First-principles data

According to a mean-field microkinetic model on RPBE//rev-vdW-DF2 (worse than guessing on published processes), thermal ALD of RuAl on Al-terminated RuAl(100) from [RuCl2(CO)3]2, then Al(CH3CH(CH2)CH3)3 (doses: 10 Pa for 2 s then 100 Pa for 10 s, with 5 s purges) (remark: this model missed its lab check; growth from the precursor alone may be false; the model has no sink for the precursor's carbon, so any that stays limits growth; no growth of RuAl; that may be false, as this functional puts deposition too far uphill; not yet steady) has a net GPC (Al, 300 °C) of -0.015 atoms/nm² and a net GPC (Ru, 300 °C) of 0.023 atoms/nm². At the a mean-field microkinetic model on r²SCAN+rVV10//rev-vdW-DF2 (worse than guessing on published processes) level, thermal ALD of IrAl on Al/Ir-terminated IrAl(110) from IrH(PF3)4, then Al(CH3)3, then H2 (doses: 10 Pa for 2 s then 100 Pa for 10 s then 100 Pa for 10 s, with 5 s purges) (remark: this model missed its lab check; growth from the precursor alone may be false; no growth of IrAl, with solid C favoured; that may be false, as this functional puts deposition too far uphill) shows a net GPC (Al, 100 °C) of 0.00 atoms/nm² and a net GPC (Ir, 100 °C) of 0.00 atoms/nm². According to a mean-field microkinetic model on r²SCAN+rVV10//rev-vdW-DF2 (worse than guessing on published processes), thermal atomic layer deposition of Al₃Ti from TiF₄, followed by AlCl₃ and then H₂, on the Al-terminated Al₃Ti(110) surface (doses: 10 Pa for 2 s then 100 Pa for 10 s then 100 Pa for 10 s, with 5 s purges) (remark: this model missed its lab check; saturation is unsure, as dense layers rebuild the surface; no growth of Al3Ti, with solid AlF3 favoured; that may be false, as this functional puts deposition too far uphill) has a net GPC (Al, 100 °C) of 0.00 atoms/nm² and a net GPC (Ti, 100 °C) of 0.00 atoms/nm². According to a mean-field microkinetic model on rev-vdW-DF2 (worse than guessing on published processes), thermal ALD of NiAl on Al/Ni-terminated NiAl(110) from Ni(Me-amd)2, then AlH3(N(CH3)3) (doses: 10 Pa for 2 s then 100 Pa for 10 s, with 5 s purges, Me-amd: N,N'-dimethylacetamidinate) (remark: this model missed its lab check; growth from the precursor alone may be false; the precursor already loosens a ligand as it lands; the model has no sink for the precursor's carbon, so any that stays limits growth; the cycles deposit an excess of the co-reactant's metal, off the film's composition, with solid AlN favoured; the amount may depend on the film's assumed reach; the co-reactant alone keeps depositing its own metal) has a net GPC (Al, 100 °C) of 1.4e+06 atoms/nm² and a net GPC (Ni, 100 °C) of 6.8 atoms/nm². At the a mean-field microkinetic model on r²SCAN+rVV10//rev-vdW-DF2 (worse than guessing on published processes) level, thermal ALD of RhAl on Al/Rh-terminated RhAl(110) from [RhCl(CO)2]2, then Al(CH3CH(CH2)CH3)3 (doses: 10 Pa for 2 s then 100 Pa for 10 s, with 5 s purges) (remark: this model missed its lab check; growth from the precursor alone may be false; the model has no sink for the precursor's carbon, so any that stays limits growth; self-limited growth, with solid C favoured) shows a net GPC (Al, 100 °C) of 0.69 atoms/nm², a net GPC (Rh, 100 °C) of 0.69 atoms/nm², a net GPC (Al, 200 °C) of 18 atoms/nm² and a net GPC (Rh, 200 °C) of 18 atoms/nm². According to a mean-field microkinetic model on r²SCAN+rVV10//rev-vdW-DF2 (worse than guessing on published processes), thermal ALD of Al3Sc on Al/Sc-terminated Al3Sc(111) from ScCp3, then Al(CH3)3, then H2 (doses: 10 Pa for 2 s then 100 Pa for 10 s then 100 Pa for 10 s, with 5 s purges) (remark: this model missed its lab check; the precursor already loosens a ligand as it lands; the model has no sink for the precursor's carbon, so any that stays limits growth; saturation is unsure, as dense layers rebuild the surface; no growth of Al3Sc, with solid C favoured; that may be false, as this functional puts deposition too far uphill) has a net GPC (Al, 100 °C) of 0.00 atoms/nm² and a net GPC (Sc, 100 °C) of 0.00 atoms/nm². According to a mean-field microkinetic model on rev-vdW-DF2 (worse than guessing on published processes), thermal ALD of CoAl on Al/Co-terminated CoAl(110) from Co(iPr-amd)2, then Al(CH3)2Cl, then H2 (doses: 10 Pa for 2 s then 100 Pa for 10 s then 100 Pa for 10 s, with 5 s purges, iPr-amd: N,N'-diisopropylacetamidinate) (remark: this model missed its lab check; the precursor already loosens a ligand as it lands; the model has no sink for the precursor's carbon, so any that stays limits growth; no growth of CoAl, with solid AlN favoured; that may be false, as this functional puts deposition too far uphill) has a net GPC (Al, 100 °C) of 0.00 atoms/nm² and a net GPC (Co, 100 °C) of 0.00 atoms/nm². At the a mean-field microkinetic model on RPBE//rev-vdW-DF2 (worse than guessing on published processes) level, thermal ALD of TiAl on Al-terminated γ-TiAl(110) using sequential pulses of Ti(C₆H₆)₂, Al(CH₃)₃ and H₂ (doses: 10 Pa for 2 s then 100 Pa for 10 s then 100 Pa for 10 s, with 5 s purges) (remark: this model missed its lab check; the model has no sink for the precursor's carbon, so any that stays limits growth; saturation is unsure, as dense layers rebuild the surface; no growth of TiAl, with solid TiC favoured; that may be false, as this functional puts deposition too far uphill; not yet steady) shows a net GPC (Al, 200 °C) of 0.010 atoms/nm² and a net GPC (Ti, 200 °C) of 0.00 atoms/nm². According to a mean-field microkinetic model on r²SCAN+rVV10//rev-vdW-DF2 (worse than guessing on published processes), thermal ALD of CuAl2 on Al-terminated θ-CuAl2(001) from [Cu(Me-amd)]2, then Al(CH3)2Cl, then H2 (doses: 10 Pa for 2 s then 100 Pa for 10 s then 100 Pa for 10 s, with 5 s purges, Me-amd: N,N'-dimethylacetamidinate) (remark: this model missed its lab check; growth from the precursor alone may be false; the precursor already loosens a ligand as it lands; the model has no sink for the precursor's carbon, so any that stays limits growth; saturation is unsure, as dense layers rebuild the surface; no growth of CuAl2, with solid AlN favoured; that may be false, as this functional puts deposition too far uphill; a gap in growth may be false, as a full layer can jam in the model) has a net GPC (Al, 100 °C) of 0.00 atoms/nm² and a net GPC (Cu, 100 °C) of 0.00 atoms/nm². According to a mean-field microkinetic model on rev-vdW-DF2 (worse than guessing on published processes), thermal ALD of Al3Ta on Al-terminated Al3Ta(110) from TaF5, then Al(CH3CH(CH2)CH3)3 (doses: 10 Pa for 2 s then 100 Pa for 10 s, with 5 s purges) (remark: this model missed its lab check; no growth of Al3Ta, with solid AlF3 favoured; that may be false, as this functional puts deposition too far uphill; the co-reactant alone keeps depositing its own metal; a gap in growth may be false, as a full layer can jam in the model) has a net GPC (Al, 100 °C) of 0.00 atoms/nm², a net GPC (Ta, 100 °C) of 0.00 atoms/nm², a net GPC (Al, 200 °C) of 0.00 atoms/nm² and a net GPC (Ta, 200 °C) of 0.00 atoms/nm².